At the detailed balance with unit sticking on r2SCAN+rVV10//rev-vdW-DF2 level, HI adsorbed on Si-terminated NiSi2(111) (remark: the same calculation in rev-vdW-DF2 missed its lab check on binding energies; some starts fell apart, so it may be short-lived) shows a log10 of the desorption rate constant in s⁻¹ (200 °C) of 12.1, a log10 of the desorption rate constant in s⁻¹ (300 °C) of 12.4 and a log10 of the desorption rate constant in s⁻¹ (400 °C) of 12.7.

According to detailed balance with unit sticking on optB88-vdW//rev-vdW-DF2, Cu(111) with adsorbed NHNH (remark: the same calculation in rev-vdW-DF2 missed its lab check on binding energies) has a log10 of the desorption rate constant in s⁻¹ (200 °C) of 7.7, a log10 of the desorption rate constant in s⁻¹ (300 °C) of 9.2 and a log10 of the desorption rate constant in s⁻¹ (400 °C) of 10.2.